{"formula": "alpha-quartz SiO2(0001) bearing 9.7 geminal silanol groups per square nanometer", "case": "C atom (in C12H33HfN4; bonded to 3 H and C; C-C 1.53 Å; one of 3 alike) of reacted Hf(NEtMe)4 (turned into C12H33HfN4 (with H from the slab, on O)), at a coverage of 0.70/nm²", "xc": "r2SCAN ΔSCF on r2SCAN+rVV10 geometries", "remark": "its lab check passed, but had no case like this; other products may be lower", "core-level C 1s binding energy (from the vacuum level of the adsorbate-free surface, calibrated to one measured line) [eV]": 290.01}